Computed values

| crystal | space group | case | functional | remark | result |
|---|---|---|---|---|---|
| Sn2HfSiO8 | Cmmm | +3% biaxial strain in the (001) plane, other dimensions held | DFT (PBE) | - | harmonic average of the effective mass of holes over crystal directions 2.098 m0; E_strained − E_unstrained 23.39 meV atom⁻¹; average in-plane stress (tensile positive) 9.830 GPa |
| SnSe2 | Ibam | - | r²SCAN+rVV10 | - | harmonic average of the effective mass of holes over crystal directions 0.525 m0 |
| boron nitride (BN) | Fmm2 | +2.4% uniaxial strain along [100] | GFN1-xTB (tight binding) | doubtful | harmonic average of the effective mass of holes over crystal directions 1.396 m0 |
| ordered WS0.25Se1.75 | P3m1 | +2.4% biaxial strain in the (0001) plane, other dimensions held | GFN1-xTB (tight binding) | - | harmonic average of the effective mass of holes over crystal directions 0.770 m0; E_strained − E_unstrained 13.26 meV atom⁻¹; average in-plane stress (tensile positive) 4.573 GPa |
| Pb3SeO6 | Cmcm | - | rVV10 | doubtful | harmonic average of the effective mass of holes over crystal directions 3.140 m0 |
| ZrAl2ZnN4 | Pm | - | WC | doubtful | harmonic average of the effective mass of holes over crystal directions 2.275 m0 |
| ordered Cd0.75Zn0.25Te | Cm | +3% biaxial strain in the (001) plane | GLLB-SC | - | harmonic average of the effective mass of holes over crystal directions 0.262 m0 |
| ZnCd3Te2Se2 | Pm | -2.25% biaxial strain in the (001) plane, other dimensions held | DFT (PBEsol) | - | harmonic average of the effective mass of holes over crystal directions 0.176 m0; E_strained − E_unstrained 11.31 meV atom⁻¹; average in-plane stress (tensile positive) -2.731 GPa |
| In2PI | P-6m2 | - | DFT-LDA | - | harmonic average of the effective mass of holes over crystal directions 0.709 m0 |
| ordered Sn0.25Si0.75O2 | Fmm2 | - | revPBE | doubtful | harmonic average of the effective mass of holes over crystal directions 2.039 m0 |
| SrCaHf2O6 | P4/mmm | - | DFT (PBEsol) | doubtful | harmonic average of the effective mass of holes over crystal directions 1.253 m0 |
| In3GaO6 | R3 | +1.12% shear strain between [0001] and [11-20] | PBE+D3(BJ) | doubtful | harmonic average of the effective mass of holes over crystal directions 1.743 m0 |
| ordered W0.25Mo0.75S2 | P-6m2 | +1.5% uniaxial strain along [11-20], other dimensions held | DFT-LDA | - | harmonic average of the effective mass of holes over crystal directions 0.700 m0 |
| GaAlIn2O6 | R3 | at 3 GPa | DFT (PBEsol) | - | harmonic average of the effective mass of holes over crystal directions 1.654 m0 |
| h-tungsten(VI) oxide | P6/mmm | - | DFT (PBE) | doubtful | harmonic average of the effective mass of holes over crystal directions 1.927 m0 |
| lutetium pyrosilicate (Lu2Si2O7) | Fd-3m | -0.5% uniaxial strain along [110] | MS2 | doubtful | harmonic average of the effective mass of holes over crystal directions 1.332 m0 |